First-principles data

Sn2F3Cl in P213, neutral Cl interstitial, 24-atom cell by r²SCAN -> net μ_spin per cell 1 μ_B, largest single-site spin moment (m_max) 0.238 μ_B
Ni3AuIn8 in Ibam by PBEsol -> volume per atom 18.9 Å³/atom
(010)-oriented Cu3Ni2Pt surface in No. 8, 5.2 Å thick film by PBEsol -> average nearest-neighbor distance 2.397 Å, slab thickness d between the centres of the outermost atoms 4.126 Å, minimum atomic pair distance r_min 2.247 Å
Al4In3N7 in No. 44 by GW (G0W0@r²SCAN) -> calculated largest eigenvalue gap in the neighborhood of the Fermi level 1.900 eV, calculated electronic gap between occupied and empty levels 1.900 eV
GaAu2BaSi in No. 129, neutral Si vacancy (VSi), supercell size: 30 atoms by OFR2 -> mean density of states in a window of roughly ±0.4 eV centred on EF 0.445 states/eV per atom
Mg6Hg4S2TeSe7 in No. 6 by r²SCANh (remark: doubtful: it includes the strain energy of another functional's geometry) -> energy relative to the composition-weighted average of Hg2Mg3SSe4 and Hg2Mg3STe4 in their R3m forms -15.55 meV atom⁻¹
RhIrW2 in No. 139, neutral W on the Rh site (WRh), 32-atom supercell, elemental reference states by PBEsol -> ΔEf 1.50 eV
Nb4VRu3 in Cmmm by PBEsol -> mean density of states in a window of roughly ±0.4 eV centred on EF 0.857 states/eV per atom, energy relative to the composition-weighted average of V5Ru3 and Nb5Ru3 in their Cmmm forms 13.41 meV atom⁻¹
Sc6SiSe3S2 in No. 12, Bi on the Sc site (BiSc) (site 2 of 2), 1/18 substitution by HSE06 -> mean density of states in a window of roughly ±0.4 eV centred on EF 0.343 states/eV per atom
NiMo7 in No. 229, neutral Mo vacancy (VMo) (next to 8 Mo), supercell size: 32 atoms by HSEsol (remark: doubtful: the average over energy may be far from the value at the Fermi level itself, and can even change the other way) -> mean density of states in a window of roughly ±0.4 eV centred on EF 0.612 states/eV per atom
SnC6Si in No. 82 by HSE06 -> heat of formation 0.78 eV atom⁻¹
AlGa2 in No. 123 by HSE06 -> mean density of states in a window of roughly ±0.4 eV centred on EF 0.347 states/eV per atom